DFT results

r²SCAN + spin-orbit coupling predicts that conduction electrons in monoclinic InAl2As3 in Cc, monoclinic has a 600 K Seebeck coefficient when doped to 1e+18 carriers per cubic centimeter of -543 μV K⁻¹, a 600 K Seebeck coefficient when doped to 1e+19 carriers per cubic centimeter of -351 μV K⁻¹, a 600 K Seebeck coefficient when doped to 1e+20 carriers per cubic centimeter of -185 μV K⁻¹ and a 600 K Seebeck coefficient when doped to 1e+21 carriers per cubic centimeter of -82 μV K⁻¹.
HSE06 + spin-orbit coupling gives hole carriers in B1 lead sulfide a 600 K Seebeck coefficient when doped to 1e+18 carriers per cubic centimeter of 225 μV K⁻¹, a 600 K Seebeck coefficient when doped to 1e+19 carriers per cubic centimeter of 232 μV K⁻¹ and a 600 K Seebeck coefficient when doped to 1e+20 carriers per cubic centimeter of 105 μV K⁻¹.